Simulation summary

| Formula | Symmetry | Functional | Remark | Enthalpy of formation [eV per atom] |
|---|---|---|---|---|
| ZnScBi | P4/nmm | MACE-MPA-0 (machine-learned potential) | doubtful: it relaxed to a cell whose proportions differ from the given one's by over 8% | -0.3 |
| Sr2AgCuS2F2 | P-4m2 | r2SCAN | - | -2.3 |
| Sc4Ru3Pd | I4/mmm | LDA | doubtful: it includes the strain energy of another functional's geometry | -0.7 |
| Li2HgGeS2Se2 | Fmm2 | LDA | - | -0.7 |
| Sr2MgSn3 | Cm | r2SCAN | - | -0.6 |
| MgPd5Sn | P4/mmm | PET-OMat-S (machine-learned potential) | - | -0.5 |
| C6H8B2Se4 | P-1 | r²SCAN+D3(BJ) | - | -0.1 |
| Gd2Ag2In | P4/mbm | r2SCAN | - | -0.4 |
| RbClF | I4/mmm | TM | - | -1.9 |
| Mo3CrAl2C2 | P3m1 | PBEsol | - | -0.2 |
| MgPtGa | I4mm | PET-OMat-S (machine-learned potential) | - | -0.6 |
| ZrTa2Al4 | I4/mmm | PBEsol | - | -0.4 |